With DFT-LDA, we obtain for Sn₆As₂PSe₆ (space group C2/m) a density of states within about 0.4 eV of the Fermi level of 0.297 states/eV per atom.
With DFT (PBEsol), we obtain for a tin dopant on an arsenic site in CaRu₂As₂ (space group I4/mmm) (1 in every 10 substituted) a substitution energy of 0.99 eV.
Calculations on a neutral Pd vacancy in Ca4PdAg (space group P4/mmm) (24-atom cell) with MVS yield a density of states within about 0.4 eV of the Fermi level of 0.603 states/eV per atom.
Calculations on the (100) surface plane of ordered PtGe₀.₅Sn₀.₅ (space group Pmmn) (film 7.9 angstroms in thickness) with r²SCAN+SOC yield a work function of 4.76 eV.
With HISS+SOC, we obtain for the (001) surface plane of Rh₂B (space group Pnnm) (film 4.7 angstroms in thickness) (remark: doubtful: it includes the strain energy of another functional's geometry) a surface energy of 2.80 J/m2.
With DFT-LDA, we obtain for a neutral vacancy on the silicon sublattice in Ca₃CuIn₃Si₂ (space group P31m) (27-atom supercell) a density of states within about 0.4 eV of the Fermi level of 0.320 states/eV per atom.
With DFT (PBEsol), we obtain for CuO₂Br (space group R3̄m) a calculated band gap of 0.00 eV.
With DFT-LDA, we obtain for the (100) surface plane of MgZn₂SSe₂ (space group I4̄m2) (film 9.9 angstroms in thickness) an ionization energy of 6.09 eV.